First-principles data

compound, case, method, remark, quadrupole coupling C_Q of ¹⁷O [MHz], field-gradient asymmetry η
amorphous In-Ga-Zn-O (In:Ga:Zn = 3:2:1), "O atom (bonded to 1 In, 1 Ga and 1 Zn; 2.78 Å from the defect) at interstitial H (charge -1; as H on metal; nearest metals Zn at 1.7 Å, In at 1.8 Å, In at 2.6 Å, In at 3.3 Å and Ga at 3.7 Å)", DFT-r2SCAN, such values missed their lab check; a learned potential made the glass; usually not the lowest form at this charge, 4.42, 0.88